First-principles data

Compound & Space group & Functional & Remark & Result \\
\hline
Ca2 O6 Sr1 W1 & R$\bar{3}$ & HSE06 & - & theoretical E$_{g}$ (direct) 4.96 eV; theoretical band gap with SOC 4.70 eV; theoretical lowest direct bandgap including spin-orbit interaction 4.89 eV \\
B1 Co3 La1 Si1 & P6/mmm & r2SCAN & - & density of states at the Fermi level 0.33 per eV per atom \\
C1 Ti2 & Pbcn & r2SCAN & - & mean imaginary dielectric constant ε₂ due to interband transitions at wavelengths of 800 to 2500 nm 33 \\
C$_{7}$H$_{11}$NO$_{7}$ & P2$_{1}$ & HSE06 & - & theoretical bandgap 4.8 eV \\
Ba3 Hf2 O9 Sc1 & P$\bar{3}$m1 & r2SCAN & - & average net Bader charge per Ba atom 1.58 e; average net Bader charge per Sc atom 2.10 e; average net Bader charge per Hf atom 2.67 e; average net Bader charge per O atom -1.35 e \\
Fe1 O4 P1 & P6$_{3}$mc & HSE06 & - & theoretical bandgap 4.2 eV \\
ordered CaIrIn$_{1.5}$Ga$_{0.5}$ & Cm & r2SCAN & - & incompressibility 73 GPa \\
Ag1 Ga3 La2 & Fmmm & r2SCAN & metallic, and in good metals electrons carry most of the heat & ratio of bulk modulus to shear modulus 2.00; longitudinal acoustic velocity 4.10 km s⁻¹; transverse sound velocity 2.24 km s⁻¹; Debye velocity 2.50 km s⁻¹; characteristic Debye temperature Θ 257 K; κ$_{ph}$,min 0.57 W/(m K) \\
K3 Te6 U1 Y2 & C2/m & r²SCAN+rVV10 & - & saturation magnetisation μ_0M_s 0.082 T \\
C$_{16}$H$_{14}$CoN$_{8}$ & P2$_{1}$/c & r²SCAN+rVV10 & - & zz component of the Co electric-field-gradient tensor in its principal axis system 10.2 ×10²¹ V/m²; asymmetry parameter η of the Co EFG tensor 0.76; abs(C$_{Q}$) for Co 104 MHz; highest NQR transition frequency for Co 20.9 MHz \\
Na2 O3 Ti1 & C2/c & HSE06 & - & theoretical E$_{g}$ (direct) 5.51 eV; theoretical band gap with SOC 5.40 eV \\
Ca2PdSn8 & P4/mmm & r2SCAN & - & average volume per atom 26 Å3/atom \\